When mobile holes (h⁺) in AgSe2Y (P-42_1m) is calculated with r2SCAN + spin-orbit coupling, the S (300 K, doping 1e+18 cm⁻³) is 422 μV/K, the S (300 K, doping 1e+19 cm⁻³) is 230 μV/K, the S (300 K, doping 1e+20 cm⁻³) is 78 μV/K and the S (300 K, doping 1e+21 cm⁻³) is 49 μV/K. When free carriers (electrons) in rhombohedral FLaO (R-3m) is calculated with r2SCAN + spin-orbit coupling, the S (300 K, doping 1e+18 cm⁻³) is -678 μV/K, the S (300 K, doping 1e+19 cm⁻³) is -479 μV/K, the S (300 K, doping 1e+20 cm⁻³) is -281 μV/K and the S (300 K, doping 1e+21 cm⁻³) is -91 μV/K.